According to LDA, PtNiTe₂ (R3m, rhombohedral) (-0.5% (0001) biaxial strain) has a DOS near EF (about ±0.2 eV) of 0.496 states/eV per atom, a ⟨vF⟩ of 7.102 10⁵ m/s, a ΔE vs. the undeformed cell of 0.438 meV per atom and a mean in-plane stress σ∥ (positive = tensile) of -0.802 GPa.
At the optB86b-vdW level, Au₂CuSn (F-43m, cubic) (external pressure of 1.5 GPa) shows a DOS near EF (about ±0.2 eV) of 0.268 states/eV per atom and a ⟨vF⟩ of 9.227 10⁵ m/s.
At the PBE level, Zr₂CN (P4/mmm, tetragonal) shows a DOS near EF (about ±0.2 eV) of 0.253 states/eV per atom and a ⟨vF⟩ of 8.037 10⁵ m/s.
At the PBE level, B2 RuAl (Pm-3m) (+1.2% biaxial strain in the (001) plane) shows a DOS near EF (about ±0.2 eV) of 0.809 states/eV per atom, a ⟨vF⟩ of 5.447 10⁵ m/s, a ΔE vs. the undeformed cell of 3.924 meV per atom and a mean in-plane stress σ∥ (positive = tensile) of 3.774 GPa.
According to PBE, zinc-blende SnGe (-1% (110) biaxial strain) has a DOS near EF (about ±0.2 eV) of 0.058 states/eV per atom, a ΔE vs. the undeformed cell of 1.703 meV per atom and a mean in-plane stress σ∥ (positive = tensile) of -0.953 GPa.
According to PBE, titanium monosilicide (TiSi) (Cmmm, orthorhombic) has a DOS near EF (about ±0.2 eV) of 0.567 states/eV per atom.
At the LAK level, IrMn (P4/mmm, tetragonal) (uniaxial strain ε = +1.5% along [110]) shows a DOS near EF (about ±0.2 eV) of 0.706 states/eV per atom, a ⟨vF⟩ of 5.370 10⁵ m/s and a near-EF spin polarization of 22.25 %.
At the PBEsol level, ReRu₃ (P6₃/mmc, hexagonal) (+0.75% (10-10) biaxial strain) shows a DOS near EF (about ±0.2 eV) of 0.709 states/eV per atom, a ΔE vs. the undeformed cell of 3.428 meV per atom and a mean in-plane stress σ∥ (positive = tensile) of 5.523 GPa.